## SnZnSeTe in P6₃mc
HSE06 hybrid DFT results
calculated minimum direct band gap: 1.327 eV

## Sc₄RuPd₂Zn in C2/m
HSE06 hybrid DFT results
volume: 18 Å³ per atom